Simulation summary

compound & space group & theory & average interband contribution to Im(ε) in the 800–2500 nm range \\
\hline
Sc2Pt4GaGe & Amm2 & DFT (r2SCAN) & 19 \\
V2Mn2Ga & I4mm & DFT (r2SCAN) & 20 \\